Calculated properties

Crystal, Case, Method, Remark, Reactive adsorption energy relative to the gas-phase molecule (negative = exothermic) [eV]
trimethylsiloxy-functionalized α-cristobalite SiO2(101) (2.4 OSiMe3 and 2.4 OH per nm²) with adsorbed CH3, "coverage 0.61 per nm², reacted: CH4 (with H from the surface, unbound)", r2SCAN+rVV10, not checked against measurements; one of several forms of this termination; other products may be lower, -0.42